Simulation summary

## Ga₂O₃ in the amorphous phase, O atom (neighbours Ga at 1.83 Å (which has 4 O), Ga at 1.87 Å (5 O), Ga at 2.19 Å (5 O)), non-defective cell, melt-quench realization 3, spectrum broadened by 1 eV, photon energies calibrated using the experimental ZnO peak
LAK with a full core hole on r2SCAN geometries results
remark: not checked against measurements; a learned potential made the glass
O K-edge XAS peak cross-section (1st of 5 peaks): 1.05 Mb
cross section at the 2nd of 5 maxima in the O K-edge NEXAFS: 0.59 Mb
O K-edge absorption cross section at the 3rd of 5 peaks: 0.49 Mb
O K-edge XAS intensity at the top of peak 4 of 5 (as a cross section): 0.45 Mb
O K-edge XAS intensity at the top of peak 5 of 5 (as a cross section): 0.47 Mb

## α-aluminum oxide (R-3c), Cl(O)–Oᵢ center, charge state +1
DFT (r2SCAN) results
remark: such values missed their lab check, which had only other elements
initial-state chemical shift of the aluminum 2p binding energy for one atom 3.5 Å from the centre of the defect, referenced to the perfect lattice: 0.60 eV